Calculated properties

Calculations on Na4UO5 (space group I4/m) (+1.5% uniaxial strain along [001]) with GGA-PBEsol yield a lowest optical-branch frequency at the BZ center (negative for an imaginary mode) of 113.0 cm-1, a mean clamped-ion dielectric constant of 3.521, a long-wavelength refractive index n_∞ averaged over polarisation directions of 1.877 and a n_e − n_o of 0.108.
With MACE-MPA-0 (machine-learned potential), we obtain for K2CP2 (space group C2/m, #12) a lowest optical-branch frequency at the BZ center (negative for an imaginary mode) of 17.17 cm-1.
Calculations on NaCa2AlSe4 (space group I-42m, #121) with GGA-PBEsol yield a lowest optical-branch frequency at the BZ center (negative for an imaginary mode) of 58.85 cm-1.
With GGA-PBEsol, we obtain for Cr4Sn (space group I4/m) a lowest optical-branch frequency at the BZ center (negative for an imaginary mode) of 191.2 cm-1.
With PET-MAD-S 1.6 (machine-learned potential), we obtain for FrK2Hg3Sb2 (space group R-3m, #166) a lowest optical-branch frequency at the BZ center (negative for an imaginary mode) of -31.37 cm-1.
With MACE-MPA-0 (machine-learned potential), we obtain for ZrAu5Ag2 (space group I4/mmm) a lowest optical-branch frequency at the BZ center (negative for an imaginary mode) of 51.40 cm-1.
With GGA-PBEsol, we obtain for Rb2LiPF6 (space group Fm-3m, #225) a lowest optical-branch frequency at the BZ center (negative for an imaginary mode) of -232.2 cm-1, a mean clamped-ion dielectric constant of 2.620, a long-wavelength refractive index n_∞ averaged over polarisation directions of 1.619 and a n_e − n_o of 0.000.
Calculations on Ga7AlN4P4 (space group P3m1, #156) with PET-OMat-S (machine-learned potential) yield a lowest optical-branch frequency at the BZ center (negative for an imaginary mode) of 39.22 cm-1.